First-principles data

When tetragonal ordered Ga0.5Al0.5Sb (space group P-4m2, tetragonal) (+3% axial strain along [110] at fixed cross-section) is calculated with PET-OMat-S (machine-learned potential), the ΔE vs. the undeformed cell is 6.171 meV atom⁻¹ and the uniaxial stress (tension positive) is 2.091 GPa. When rock-salt ZrN (space group Fm-3m, cubic) (+3% equibiaxial strain in (001), other strain components zero) is calculated with MACE-MPA-0 (machine-learned potential), the ΔE vs. the undeformed cell is 37.03 meV atom⁻¹ and the average in-plane normal stress (+ tensile, − compressive) is 14.67 GPa. We ran EAM (force field) on monoclinic PtCoTi2Zr2 (space group C2/m, monoclinic) (+2% equibiaxial strain in (100), other strain components zero) and found that its ΔE vs. the undeformed cell is 12.56 meV atom⁻¹ and its average in-plane normal stress (+ tensile, − compressive) is 5.446 GPa. We ran PBE on In5AlN4P2 (space group Cm) (+3.6% uniaxial strain along [100]) and found that its ΔE vs. the undeformed cell is 7.988 meV atom⁻¹ and its uniaxial stress (tension positive) is 4.046 GPa. We ran r2SCAN+D4 on monoclinic ordered Mg0.2Zn0.8O (space group C2/m, monoclinic) (+2.25% axial strain along [001] at fixed cross-section) and found that its ΔE vs. the undeformed cell is 4.916 meV atom⁻¹ and its uniaxial stress (tension positive) is 7.260 GPa. We ran PBE on rhombohedral ordered In0.5Ga0.5AlSe3 (space group R3, rhombohedral) (+2.4% equibiaxial strain in (0001), other strain components zero) and found that its ΔE vs. the undeformed cell is 12.42 meV atom⁻¹ and its average in-plane normal stress (+ tensile, − compressive) is 3.546 GPa. We ran PET-OMat-S+D3(BJ) (machine-learned potential) on orthorhombic ordered AlP0.25As0.75 (space group Amm2, orthorhombic) (ε_biax = +1.5% in the (001) plane) and found that its ΔE vs. the undeformed cell is 3.324 meV atom⁻¹ and its average in-plane normal stress (+ tensile, − compressive) is 1.585 GPa. We ran PET-OMat-S (machine-learned potential) on a 2D form of WNbS4 (-1.5% equibiaxial in-plane strain) and found that its ΔE vs. the undeformed cell is 6.639 meV atom⁻¹ and its mean normal membrane stress (tension positive) is -2.333 N/m. We ran MACE-MPA-0 (machine-learned potential) on orthorhombic NiPtSi2 (space group Pmn21, orthorhombic) (ε_biax = +0.8% in the (100) plane) and found that its ΔE vs. the undeformed cell is 0.969 meV atom⁻¹ and its average in-plane normal stress (+ tensile, − compressive) is 1.400 GPa. We ran AM05 on orthorhombic Cd2MgSSe2 (space group Imm2, orthorhombic) (-3.6% equibiaxial strain in (001), other strain components zero) and found that its ΔE vs. the undeformed cell is 26.71 meV atom⁻¹ and its average in-plane normal stress (+ tensile, − compressive) is -4.619 GPa. When rhombohedral MoCdLa2O6 (space group R-3, rhombohedral) (-3% equibiaxial strain in (0001), other strain components zero) is calculated with MACE-MPA-0 (machine-learned potential), the ΔE vs. the undeformed cell is 27.87 meV atom⁻¹ and the average in-plane normal stress (+ tensile, − compressive) is -11.27 GPa. We ran PBEsol on ilmenite-type ZnTiO3 (space group R-3) (-2.4% biaxial strain in the (11-20) plane) and found that its ΔE vs. the undeformed cell is 11.80 meV atom⁻¹ and its average in-plane normal stress (+ tensile, − compressive) is -7.509 GPa. We ran PBE+D3(BJ) on trigonal ordered W0.5Mo0.5SeTe (space group P3m1, trigonal) (-0.8% uniaxial deformation along [1-100]) and found that its ΔE vs. the undeformed cell is 0.708 meV atom⁻¹ and its uniaxial stress (tension positive) is -1.295 GPa. When orthorhombic Zn3S2Se (space group Imm2, orthorhombic) (ε_biax = -3% in the (010) plane) is calculated with PBEsol, the ΔE vs. the undeformed cell is 16.31 meV atom⁻¹ and the average in-plane normal stress (+ tensile, − compressive) is -4.198 GPa. We ran EAM (force field) on cubic Co4MoTi (space group F-43m, cubic) (+1% uniaxial deformation along [111]) and found that its ΔE vs. the undeformed cell is 0.858 meV atom⁻¹ and its uniaxial stress (tension positive) is 2.058 GPa. When Sb2Se2Te (space group R-3m) (+2% biaxial strain in the (0001) plane) is calculated with PBE+D3, the ΔE vs. the undeformed cell is 5.724 meV atom⁻¹ and the average in-plane normal stress (+ tensile, − compressive) is 1.488 GPa.